crystal	space group	system	theory	remark	result
BaSr2In intermetallic	#139	-	r2SCAN	-	lowest optical phonon at the zone centre (negative if imaginary) 45.62 cm⁻¹
V8Pd	I4/mmm	-	PET-OMAD-S (machine-learned potential)	-	lowest optical phonon at the zone centre (negative if imaginary) 127.2 cm⁻¹
Hg5Se3Te2	#160	-	r2SCAN	-	lowest optical phonon at the zone centre (negative if imaginary) 14.47 cm⁻¹
Ga3In2P2Sb3	#160	-	r2SCAN	-	lowest optical phonon at the zone centre (negative if imaginary) 31.37 cm⁻¹; mean lattice thermal conductivity at 300 K 10.48 W/(m K); lattice thermal conductivity across the c axis at 300 K 12.32 W/(m K); mean lattice thermal conductivity at 300 K with a single isotope of each element 10.60 W/(m K)
YAgS2	P-3m1	-	PET-OMAD-S+D3(BJ) (machine-learned potential)	-	lowest optical phonon at the zone centre (negative if imaginary) 53.28 cm⁻¹
copper cadmium gallium telluride (CuCdGaTe3)	#8	-	r2SCAN	-	lowest optical phonon at the zone centre (negative if imaginary) 40.66 cm⁻¹
barium lead oxide (Ba4PbO5)	#79	biaxial ε_∥ = +3%, (001) plane	PBEsol	-	lowest optical phonon at the zone centre (negative if imaginary) -98.28 cm⁻¹; mean electronic relative permittivity 4.967; long-wavelength refractive index (mean over directions) 2.229; birefringence (extraordinary less ordinary index) -0.019
HfO4Si	#141	+0.5% uniaxial deformation along [001]	r2SCAN	-	lowest optical phonon at the zone centre (negative if imaginary) 145.9 cm⁻¹
Ba2CoCu2O2S2	#139	at 9 GPa	PET-OMat-S (machine-learned potential)	doubtful: it relaxed to a cell whose proportions differ from the given one's by over 8%	lowest optical phonon at the zone centre (negative if imaginary) 65.70 cm⁻¹
CuSScSe	#156	-	PET-OMat-S+D3(BJ) (machine-learned potential)	-	lowest optical phonon at the zone centre (negative if imaginary) 94.68 cm⁻¹; mean lattice thermal conductivity at 300 K 2.424 W/(m K); lattice thermal conductivity across the c axis at 300 K 2.696 W/(m K); lattice thermal conductivity along the c axis at 300 K 1.880 W/(m K); mean lattice thermal conductivity at 300 K with a single isotope of each element 2.435 W/(m K)
tantalum niobium vanadium nitride (Ta4NbVN6)	#174	-	PBEsol	-	lowest optical phonon at the zone centre (negative if imaginary) 151.2 cm⁻¹
Ta7Pt	I4/mmm	-0.5% uniaxial strain along [100]	PET-MAD-S 1.6 (machine-learned potential)	-	lowest optical phonon at the zone centre (negative if imaginary) 98.58 cm⁻¹